* Al3P2As in P3m1: PET-MAD-S 1.6 (machine-learned potential) (remark: without LO-TO splitting) top zone-centre optical mode 439 1/cm
* RuCo5Cu2 in P-6m2, +3.38% shear deformation between [11-20] and [0001]: PBEsol density of states N(E) averaged over approximately E_F ± 0.2 eV 0.952 states/eV per atom, spin polarisation in the vicinity of the Fermi level -39.56 %, maximum site-projected spin moment 1.620 μB, E_strain 2.954 meV/atom, σ_shear 2.424 GPa
* PbBF5 in Pmn21: PBEsol harmonic mean of the directional hole effective masses 2.477 m0, median optical transition energy 8.885 eV
* Pt7Ni5 in Pmm2: PET-OMat-S (machine-learned potential) heat of formation -0.06 eV per atom
* K2Pd2CoS4 in Fmmm, magnetic moments reversed on every other (001) plane: r2SCAN maximum site-projected spin moment 1.067 μB
* SrCa2Al4O9 in R32: evGW0@r²SCAN calculated band gap E_g 5.28 eV
* Mo2VSi2 in P4/mbm: SCAN+rVV10 density of states N(E) averaged over approximately E_F ± 0.2 eV 0.688 states/eV per atom
* Mg6S4SeTe in Cm: PET-OMat-S (machine-learned potential) bulk modulus B_0 48 GPa